Cu6 In3 Nb2 Ta1 in Cmmm; r2SCAN meta-GGA; lowest optical phonon at the zone centre (negative if imaginary) 48.55 cm⁻¹
Ag1 B1 Ge1 O4 in I-4; MACE-MPA-0+D3(BJ) (machine-learned potential); lowest optical phonon at the zone centre (negative if imaginary) 85.00 cm⁻¹
As3 Be4 Na1 in P4/mmm; PET-MAD-S 1.6 (machine-learned potential); lowest optical phonon at the zone centre (negative if imaginary) 71.75 cm⁻¹
Ba2 O6 Pd1 Zr1 in Fm-3m; DFT (PBEsol); lowest optical phonon at the zone centre (negative if imaginary) 117.2 cm⁻¹; birefringence (extraordinary less ordinary index) 0.000
As1 B3 N2 in P3m1, same cell size and shape as B3N2P; DFT (PBEsol); lowest optical phonon at the zone centre (negative if imaginary) 170.2 cm⁻¹
Al3 Co1 Pt2 Ti3 in P-62m; HSE06 hybrid DFT; lowest optical phonon at the zone centre (negative if imaginary) 102.1 cm⁻¹
Mg4 Mn1 Se2 Te3 in Imm2; MACE-MPA-0 (machine-learned potential) (remark: not the ground state); lowest optical phonon at the zone centre (negative if imaginary) 38.54 cm⁻¹
Al2 La1 Mg1 in P4/mmm; MACE-MPA-0 (machine-learned potential); lowest optical phonon at the zone centre (negative if imaginary) 90.03 cm⁻¹
K6 O2 S1 in P-31m, P = 6 GPa; SG4; lowest optical phonon at the zone centre (negative if imaginary) -111.6 cm⁻¹
Ti4MoCo3 in P4/mmm; EAM (force field); lowest optical phonon at the zone centre (negative if imaginary) 92.31 cm⁻¹
Ti2NbV2Fe in C2/m; DFT (PBEsol); lowest optical phonon at the zone centre (negative if imaginary) 127.0 cm⁻¹
Ca1 Rh2 Si1 Tl1 in I4mm, P = 5 GPa; r2SCAN meta-GGA; lowest optical phonon at the zone centre (negative if imaginary) 106.8 cm⁻¹